Computed values

Q: What does r2SCAN give for a silicon vacancy (VSi) in α-quartz silicon(IV) oxide (in the q = 0 charge state)?
A: The Bader charge on a single O atom at 4.4 Å from the defect centre is -1.61 e, the Bader charge on a single Si atom at 4.7 Å from the defect centre is 3.23 e and the Bader charge on a single Si atom at 5.0 Å from the defect centre is 3.22 e.